DFT results

rVV10 predicts that ZnPbTi4N2 (P-6m2) has a mean density of states in a window of roughly ±0.4 eV centred on EF of 0.631 states/eV per atom.

DFT-HSE06 predicts that the Ga_Al defect (site 1 of 2) in WRu4Al3 (I4/mmm) (1/12 substitution) has a mean density of states in a window of roughly ±0.4 eV centred on EF of 0.217 states/eV per atom.

HSEsol gives a neutral Pd-on-Pt antisite in La4PtPd3 (Pmm2) (32-atom cell) a mean density of states in a window of roughly ±0.4 eV centred on EF of 0.643 states/eV per atom.

r2SCAN+D3(BJ) predicts that Cl substituting for Se in NbMoS3Se (P1) (1 in 6) has a mean density of states in a window of roughly ±0.4 eV centred on EF of 0.451 states/eV per atom.